Crystal & Symmetry & Functional & Remark & Theoretical bandgap [eV] & observed \\
\hline
GeTe3 & No. 25 & DFT-HSE06 & - & 0.0 & - \\
KAsO3 & P-1 & DFT-r2SCAN & - & 4.1 & - \\
α-boron oxide & No. 152 & DFT-HSE06 & - & 8.5 & band gap = 9.0 eV (α, hexagonal) \\
Ca2Bi2O5 & No. 2 & DFT-HSE06 & - & 3.9 & - \\
CaLu2O4 & No. 62 & DFT-HSE06 & - & 5.4 & - \\
Pr2PdO4 & Cmce & DFT-HSE06 & 4f levels left out & 1.4 & - \\
GaSbSe3 & No. 36 & G0W0 with spin-orbit coupling & - & 1.9 & - \\
PbTi4(PO4)6 & R-3 & r²SCAN+rVV10 & - & 3.4 & - \\
CaPb3Te4 & No. 166 & HSE06 with spin-orbit coupling & - & 0.5 & - \\
HoInS2 & No. 166 & DFT-HSE06 & 4f levels left out & 1.4 & - \\
NdMnO4 & I41/amd & DFT-r2SCAN & 4f levels left out & 1.6 & - \\
LaSbS3 & No. 14 & HSE06 with spin-orbit coupling & - & 2.2 & - \\
rock-salt titanium nitride & - & r²SCANh & - & 0.0 & band gap = 0 eV (rock-salt (B1), a metal, no gap) \\
Ba2SbH & No. 166 & DFT-HSE06 & - & 1.8 & - \\
Sr3TiO5 & No. 140 & r²SCANh & - & 4.4 & - \\
Al2SeS2 & No. 109 & an optimally tuned hybrid with spin-orbit coupling & - & 4.8 & - \\
hexagonal ErInO3 & - & r²SCAN+rVV10 & 4f levels left out & 2.5 & - \\
Hf4AlC2 & No. 63 & DFT-r2SCAN & - & 0.0 & - \\
Li9Nb14S28 & No. 2 & DFT-r2SCAN & - & 0.0 & - \\
K2Mo2O7 & P-1 & DFT-HSE06 & - & 4.8 & - \\
AgInSnS4 & Imma & DFT-HSE06 & - & 1.5 & - \\
NaAs & No. 19 & DFT-r2SCAN & - & 0.9 & - \\
HgSb4Te7 & No. 164 & HSE06+D3 & - & 0.0 & - \\
CaTi5O11 & No. 62 & DFT-HSE06 & - & 4.3 & - \\
LaBi5O9 & Cm & r²SCAN+rVV10 & - & 1.5 & - \\
Lu15InV16O64 & No. 119 & DFT-HSE06 & - & 4.5 & - \\
Mg2CdSe3 & Cmc21 & DFT-HSE06 & - & 3.0 & - \\
Sc2SnO & No. 62 & DFT-HSE06 & - & 0.0 & - \\
LiScS2 & R-3m & DFT-HSE06 & - & 2.5 & - \\
AgCuHgGeTe4 & No. 82 & TASK & - & 0.0 & - \\
Th2FeB10 & No. 55 & DFT-r2SCAN & - & 0.0 & - \\
TaFeP & No. 62 & DFT-HSE06 & - & 0.0 & - \\